Calculated properties

Compound; Case; Functional; Remark; Soft-mode frequency along a [cm-1]; Soft-mode frequency along b [cm-1]; Soft-mode frequency along c [cm-1]; Soft-mode share of the ionic permittivity along a; Soft-mode share of the ionic permittivity along b; Soft-mode share of the ionic permittivity along c
anatase TiO2:V,N (1 V replacing Ti, 1 N replacing O, 16-formula-unit cell); lowest-energy configuration found, zero stress, space group Pm, axes of the ideal anatase cell with a ≤ b; DFT (LDA); the same calculation in r2SCAN+rVV10 missed its lab check; 246; 241; 344; 0.69; 0.11; 0.43